According to r2SCAN meta-GGA, B at the Cu(111)/TaN(0001) coincidence interface with N-terminated WC-type TaN (areal solute density 1/0.66 nm⁻², commensurate 4:3 surface cells, θ = 30°, ε(TaN) = -0.6%, -0.6%) (remark: not checked against measurements; an idealized interface, with no sites tried inside the TaN; the fracture surfaces are metastable) has a free-surface segregation energy from an interstitial site in bulk Cu (negative if bound) (solute on the TaN fracture surface) of -2.97 eV.
At the r2SCAN meta-GGA level, B at the Σ17 (410) symmetric tilt grain boundary ([001] tilt axis) in fcc Cu (solute coverage of one atom per 0.79 nm²) (remark: not checked against measurements) shows a free-surface segregation energy from an interstitial site in bulk Cu (negative if bound) (solute at its most stable site on either fracture surface) of -1.08 eV.